Calculated properties

Co_3/MgO(100) (clean surface), lowest form found, unreacted with the surface by GGA-PBEsol (remark: the same calculation in r2SCAN+rVV10 missed its lab check; a cluster changed between flat and heaped in this method; the flat form isn't level) => per-atom dissociation energy of the supported cluster into isolated adatoms 1.53 eV, adatom detachment energy (one atom, final state an isolated adatom) 2.36 eV, formation energy per atom with respect to bulk metal 2.73 eV, per-atom atomisation energy of the adsorbed cluster into gas-phase atoms, leaving the clean slab 3.09 eV
Ga₂O₃ in the amorphous state, O atom (neighbours Ga at 1.95 Å (which has 4 O), Ga at 1.95 Å (3 O), Ga at 1.96 Å (5 O); 2.04 Å from the defect) at an O vacancy holding one H (charge -1; as H on metal; the missing O was bonded to 3 Ga; nearest metals Ga at 1.7 Å, Ga at 1.8 Å, Ga at 2.5 Å, Ga at 3.0 Å and Ga at 3.7 Å) by HSE06 ΔSCF on r2SCAN geometries (remark: not checked against measurements; a learned potential made the glass; metals trap two of the electrons, and in HSE06 such forms are almost never as stable as charge +1; without the cell's charged background, about 0.2 eV higher per unit of positive charge) => core-electron binding energy shift ΔCEBE of O 1s from the O mean in the defect-free film -0.39 eV
near-interface C dangling bond (three C–Si back bonds) in model 2 of polar-face 4H-SiC/SiO₂ after H addition, 1.0 Å into the 4H-SiC from interface 2, the C face, (000-1), of 4H-SiC against SiO2 by r²SCAN (remark: one site in one model; a lower structure may be missing; the same calculation in HSE06 missed its lab check) => binding energy of H relative to a free H atom (positive if bound), charge state 0 before and after binding 4.32 eV, binding energy relative to an isolated H atom (positive if bound) with the Fermi level at the 4H-SiC valence band maximum 4.32 eV, energy gain on capture of a neutral H atom from vacuum (Fermi level at the centre of the 4H-SiC gap, positive if exothermic) 4.23 eV, binding energy with respect to free atomic hydrogen for a Fermi level at the 4H-SiC conduction-band edge (positive means favourable) 2.93 eV
diamond cubic Si (space group Fd-3m) by PBEsol (partly with r2SCAN force constants) + 3- and 4-phonon and isotope scattering (remark: not checked against measurements) => average scattering rate τ⁻¹ of 1 THz phonons at 300 K 1.1 ns⁻¹, average scattering rate τ⁻¹ of 1.5 THz phonons at 300 K 2.8 ns⁻¹, average scattering rate τ⁻¹ of 2 THz phonons at 300 K 6.3 ns⁻¹, average scattering rate τ⁻¹ of 3 THz phonons at 300 K 21 ns⁻¹, average scattering rate τ⁻¹ of 4 THz phonons at 300 K 66 ns⁻¹, average scattering rate τ⁻¹ of 6 THz phonons at 300 K 83 ns⁻¹
the gas-phase insertion WH2Cp2 + SiH2 → WH(SiH3)Cp2 by transition-state theory with Eckart tunneling on ωB97M-V//ωB97X-D3(BJ) (remark: this method missed its lab check on rates; in ωB97M-V at 300 °C it's limited by collisions, so only an upper bound; overstated, as the saddle lies below the reactants; may be far slower at low pressure) => base-10 logarithm of the limiting high-pressure rate constant k_∞ in cm³ molecule⁻¹ s⁻¹ at 100 °C -9.4, base-10 logarithm of the limiting high-pressure rate constant k_∞ in cm³ molecule⁻¹ s⁻¹ at 200 °C -9.3, base-10 logarithm of the limiting high-pressure rate constant k_∞ in cm³ molecule⁻¹ s⁻¹ at 300 °C -9.4, base-10 logarithm of the limiting high-pressure rate constant k_∞ in cm³ molecule⁻¹ s⁻¹ at 400 °C -9.7
halite-type Al₀.₇₅Sc₀.₂₅N with yttrium replacing 8.33% of the host cations, stress-free, one quasi-random Al32Sc12Y4N48 cell by GGA-PBEsol (remark: the same calculation in HSE06 missed its lab check) => computed band gap (counting any defect levels) 1.1 eV
S-doped Σ9 (114)[1-10] symmetric tilt grain boundary in bcc Mo, substituting on the most compressed Mo site, one solute atom per 0.84 nm² by r²SCAN (remark: this method missed its lab check) => ΔE_seg (bulk Mo substitutional reference, negative = exothermic segregation) -2.47 eV
a-Ga-Zn-O (cation ratio Ga:Zn = 1:5), Zn atom (neighbours O at 1.95, 1.97 and 2.06 Å; nearest metal Zn at 2.70 Å; 1.8 Å from the defect) at an O vacancy (charge +1; the missing O was bonded to 1 Ga and 2 Zn; nearest metals Zn at 1.5 Å, Zn at 1.8 Å, Ga at 2.9 Å, Zn at 3.0 Å and Zn at 3.5 Å) by HSE06 on r2SCAN geometries (remark: a learned potential made the glass; it may ionize in a larger cell; this form is never the stable one in HSE06) => integrated s spin density within the atom's PAW sphere 0.041 electrons, l = 1 projected spin population in the atom's PAW augmentation sphere 0.027 electrons, on-site d spin population (PAW sphere) 0.027 electrons
(CH3)3CN adsorbed on Si-terminated hexagonal MoSi2(10-11) by r2SCAN+rVV10//rev-vdW-DF2 (remark: the same calculation in rev-vdW-DF2 missed its lab check) => ΔE_f (vs. CH₄(g), NH₃(g), H₂(g)) 2.06 eV
B3 aluminum monophosphide, Cu atom occupying an Al lattice site, charge -2, no free-carrier scattering, 1e20 defects/cm³ by PBEsol (partly with r2SCAN force constants) + T-matrix and Boltzmann transport (remark: the same calculation in r2SCAN missed its lab check on dopants that give free carriers; the defect's scattering is probably a little low) => 200 K lattice thermal conductivity 65.7 W m⁻¹ K⁻¹, 400 K lattice thermal conductivity 34.2 W m⁻¹ K⁻¹, 600 K lattice thermal conductivity 23.6 W m⁻¹ K⁻¹
a-In-Ga-O (cation ratio In:Ga = 3:1), metal with a share of the trapped electrons at interstitial H (charge -1; with two electrons trapped on metals) by r²SCAN (remark: such values missed their lab check; a learned potential made the glass; some sites may ionize in a larger cell; some sites include a lasting rearrangement of the glass; most sites are probably less stable than at charge +1) => ⁷¹Ga nuclear quadrupole coupling constant C_Q (mean absolute value, 4 sites with Ga in that position) 15.5 MHz, min abs(C_Q) of ⁷¹Ga for 4 sites with Ga as that atom 13.2 MHz, maximum magnitude of C_Q(⁷¹Ga) over 4 such Ga sites 20.2 MHz, standard deviation (1σ) of the magnitude of the ⁷¹Ga quadrupolar coupling constant C_Q over 4 sites where that atom is Ga 3.1 MHz
TaSi₂ (tantalum disilicide) (space group P6₂22, no. 180), Ta-site Cu at a (0001) planar stacking fault (SF), with a shift of 1/6[2-1-10] by RPBE on r2SCAN geometries (remark: not checked against measurements; a lower structure may be missing) => segregation energy at the site closest to the fault plane (negative = bound) 0.312 eV, minimum segregation energy among sites near the fault, negative if attractive -0.085 eV
a-SiO₂ with an OH site density of 4.1 sites/nm², MoO2Br2 adsorbed on a full inhibitor layer of (dimethylamino)trimethylsilane (bound by SiMe3(NMe2) + H* → SiC3H9* + C2H7N; 2.8 per nm²), 1.45 nm² cell by ωB97M-V//r2SCAN+rVV10 (remark: not checked against measurements; one patch of a glass that a learned potential made; the slab has a lower form) => molecular ΔE_ads (negative for binding) -0.51 eV
dissociation of adsorbed CH₃OH into adsorbed CH₂OH and H on CO-precovered Rh(111) (6.0 CO per nm²), 1.01 nm² cell by rev-vdW-DF2 => r(C···H) of the scissile bond in the transition structure 1.52 Å, rigid-slab imaginary frequency at the first-order saddle point, given as a positive number 919 cm⁻¹, q_ads(TS), net Bader charge 0.14 e, zero-point energy correction to the forward activation energy -0.17 eV
a-HfO₂ between two TiN(001) contacts (5.2 extra O/nm²), Ti atom (bonded to 2 O at 1.95 to 2.00 Å and 4 N at 1.98 to 2.42 Å; 0.6 Å outside the electrode's outer plane) in a stack by r2SCAN ΔSCF (remark: atoms' shifts narrowly missed their lab check; one small model of the interface; the stack has a lower, rebuilt form) => E_B(Ti 2p3/2) relative to E_F, calibrated to one measured peak 456.26 eV, XPS binding-energy shift of Ti 2p referenced to the average line in the electrode's interior 1.20 eV
the gas-phase ion-pair formation e⁻ + SiCpCl → SiCp⁺ + Cl⁻ + e⁻ by ωB97M-V//ωB97X-D3(BJ) (remark: not checked against measurements) => E_th (thermochemical, 0 K) 5.81 eV
adlayer of atomic O on Ni-terminated δ-Ni₂Si(100) (axes b < a < c), 1.05 nm² cell by optB88-vdW//rev-vdW-DF2 (remark: not checked against measurements; the surface itself rearranges; at best metastable in rev-vdW-DF2; may be far too high, as forms that rebuild the surface were set aside) => ΔE_f per adsorbate at 11.5 nm^-2 vs. O₂(g), mean -2.56 eV, ΔE_f per adsorbate at 15.3 nm^-2 vs. O₂(g), mean -2.40 eV
tetragonal P42/nmc Hf₀.₅Zr₀.₅O₂ with Y substituting 12.5% of the cation sites and charge-compensating vacancies on 3.12% of the O sites, stress-free, one quasi-random Hf14Zr14Y4O62 cell by r2SCAN+rVV10 (remark: this method missed its lab check) => total energy relative to the ferroelectric orthorhombic phase (Pca21) -16.7 meV per formula unit
zinc blende gallium monophosphide, O atom occupying a P lattice site, in its lowest form at each charge by HSE06 (remark: a charge isn't stable at this strain; not checked against measurements) => ε(0/-1) − E_VBM at -2% (001) biaxial strain, lowest-energy orientation 1.118 eV, ε(0/-1) − E_VBM at +2% (001) biaxial strain, lowest-energy orientation 1.276 eV
amorphous HfO2 on amorphous In2O3, O atom (bonded to 2 In at 2.19 to 2.22 Å and 2 Hf at 2.28 to 2.35 Å; 0.3 Å into the amorphous In2O3 from the interface) in a stack by HSE06 (remark: one small model of the interface) => q_IAO(O) in the ground state -0.85 e
Al(CH₃CH(CH₂)CH₃)F₂* → Al(CH₃CH(CH₂)CH₃)F* + F* on the Al/Co-terminated CoAl(110) surface by harmonic transition-state theory on r2SCAN+rVV10//rev-vdW-DF2 (remark: the same calculation in rev-vdW-DF2 missed its lab check on barriers; the slab's lower magnetic state isn't used) => base-10 logarithm of the forward reaction rate constant in s⁻¹ at 200 °C 7.4, base-10 logarithm of the forward reaction rate constant in s⁻¹ at 300 °C 8.4, base-10 logarithm of the forward reaction rate constant in s⁻¹ at 400 °C 9.2, log10 k_b (s⁻¹ per site, unit coverages) at 300 °C 12.4, log10 of the reaction probability per gas-surface collision at 300 °C 0.0
C₂H₂/NiAl(110) with mixed Al/Ni termination by optB88-vdW//rev-vdW-DF2 (remark: the same calculation in rev-vdW-DF2 missed its lab check) => E_ads (negative if bound) -2.06 eV, E_f (vs. CH₄(g), H₂(g)) 2.37 eV
first transition state in the aqueous cleavage of the Si-C bond of SiF3-CH(SiH3)2 (a cluster model of SiC or SiCO) by F⁻, 3 further explicit waters, etchant at 1 mol/L, associative path; at this point: Si-F forms and Si-O forms by B3LYP-D4/C-PCM => d(Si–C) for the bond to the leaving group 1.861 Å, modulus of the imaginary frequency ω_i 92 cm⁻¹
CpH adsorbed on Al-terminated Al3Ta(110) by optB88-vdW//rev-vdW-DF2 (remark: the same calculation in rev-vdW-DF2 missed its lab check) => E_ads (negative if bound) -0.96 eV, E_f (vs. CH₄(g), H₂(g)) 5.01 eV